Computed values

With RPBE on rescaled PBEsol geometries, we obtain for the close-packed step with a square microfacet (A-step) on the N termination of the (111) surface of cubic TiN [Fm-3m, #225] (unreconstructed, one layer high) (remark: the same calculation in r2SCAN+rVV10 missed its lab check; a single point with large forces left, so relaxing it would change the energy; the unreconstructed terrace may be unstable against steps) a formation energy per unit step length extrapolated to the non-interacting step limit from terrace widths between 4.3 and 12.0 Å of -282.2 meV/Å.